Computed values

According to HSE12, a substitutional Cu impurity at the Au site (CuAu) in Fe2RhAu (space group P4/mmm, #123) (on 1 of 8 sublattice sites) (remark: doubtful: the cells may be in different spin or electronic states, so their differences needn't come from the stated change) has a density of states within about 0.4 eV of the Fermi level of 0.269 states/eV per atom, a spin polarisation near the Fermi level of -46.20 %, a net spin moment of the cell of 61.26 μB and a largest spin moment on one atom of 3.606 μB. At the hybrid DFT (HSE06) level, the (110) facet of ScHfRuCo (space group P4mm, #99) (6.7 Å thick layer) shows a density of states within about 0.2 eV of the Fermi level of 0.516 states/eV per atom, a spin polarisation near the Fermi level of -9.21 % and a largest spin moment on one atom of 1.632 μB. According to OFR2, Mg2Zn4Se2S3Te (space group Cm, #8) (remark: doubtful: it includes the strain energy of another functional's geometry) has an energy of mixing from Mg2Zn4Se5Te and Mg2Zn4S5Te in the Cm structure of -1.470 meV/atom. According to DFT-PBEsol, Pb substituting for Sn in AgInSnTe4 (space group I-4) (1 in 5) has a substitution energy of 0.53 eV. According to MACE-MPA-0+D3(BJ) (machine-learned potential), NaTaOCl4 (space group C2/m, #12) has a formation energy of -1.96 eV per atom. According to DFT (LDA), a neutral H interstitial (H_i) in ordered Sn0.1Ge0.3Si0.6 (space group I-4m2, #119) (30-site supercell, all Δμ = 0 relative to the elemental phases) (remark: doubtful: it includes the strain energy of another functional's geometry) has a formation energy of 1.19 eV. According to DFT (r2SCAN), the (11-20) facet of Y3AuZn2 (space group P-3m1, #164) (10.0 Å thick layer) has a surface energy of 1.10 J/m². According to hybrid DFT (HSE06), a neutral Rh-on-Ir antisite in IrRh3 (space group Pmmm) (32-atom cell, Ir-rich) (remark: doubtful: it includes the strain energy of another functional's geometry) has a formation energy of 0.06 eV. According to PET-MAD-S 1.6 (machine-learned potential), the (100) facet of ordered Cs0.5Rb0.5HCl2 (space group I422, #97) (10.7 Å thick layer) has a surface energy of 0.12 J/m². At the DFT (r2SCAN) level, Au3Cu12Zn10Ag2 (space group C2, #5) (far configuration) shows a shortest distance between the two Ag atoms of 4.564 Å. According to r²SCAN+rVV10, a substitutional Cu impurity at the Pb site (CuPb) (site 2 of 2) in Pb3O4 (space group Pbam, #55) (on 1 of 12 sublattice sites) has a substitution energy of 1.81 eV. At the DFT (r2SCAN) level, a neutral Se vacancy (VSe) in CsCuSe (space group Cmcm, #63) (36-site supercell, all Δμ = 0 relative to the elemental phases) shows a formation energy of 3.67 eV.